Computed values

When orthorhombic ScGaGe [Cmcm] is calculated with DFT (PBEsol), the bulk modulus B0 is 88 GPa.
When RbSbF4 [C2] is calculated with DFT (r2SCAN), the bulk modulus B0 is 20 GPa.
When rhombohedral Mg₂Fe₃In [R3̄m] is calculated with DFT (PBEsol), the bulk modulus B0 is 96 GPa.
When Au6NiBi [P4/mmm] is calculated with DFT (PBEsol), the bulk modulus B0 is 143 GPa.
We ran MACE-MPA-0 (machine-learned potential) on TaCoCu4 [F-43m] and found that its bulk modulus B0 is 194 GPa.
We ran SevenNet-0 (machine-learned potential) on cubic LaPd₅ [F4̄3m] and found that its bulk modulus B0 is 115 GPa.
When monoclinic Sr₂CdPBi [P2₁/m] is calculated with MACE-MPA-0 (machine-learned potential), the bulk modulus B0 is 30 GPa.
We ran DFT (r2SCAN) on orthorhombic ordered In₀.₄Al₀.₆As₀.₈Sb₀.₂ [Imm2] and found that its bulk modulus B0 is 64 GPa.
When tetragonal Cs₂TaBr₄I₂ [I4/mmm] is calculated with SevenNet-l3i5 (machine-learned potential), the bulk modulus B0 is 8 GPa.
When tetragonal AgCa₂GaTe₄ [I4̄2m] is calculated with SevenNet-0 (machine-learned potential), the bulk modulus B0 is 30 GPa.
We ran DFT (r2SCAN) on Pt2Ni [Cmcm] (on the lattice of Ir2Ni) and found that its bulk modulus B0 is 334 GPa.
When Hg4SSe3 [P3m1] (on the lattice of Cd4SSe3) is calculated with PET-OMat-S (machine-learned potential), the bulk modulus B0 is 51 GPa.
When orthorhombic Ga₃AlNP₃ [Pmm2] is calculated with GFN1-xTB (tight binding), the bulk modulus B0 is 73 GPa.
When rhombohedral Rb₂K₂MgP₂ [R3̄m] (on the lattice of Rb2K2CdP2) is calculated with DFT (r2SCAN), the bulk modulus B0 is 17 GPa.
We ran DFT (r2SCAN) on tetragonal CaNiO [P4₂/mmc] (on the lattice of CaNiN) and found that its bulk modulus B0 is 107 GPa.
When Au8Zn2Mg [C2/m] (on the lattice of Au8Zn2Ga) is calculated with DFT (PBEsol), the bulk modulus B0 is 150 GPa.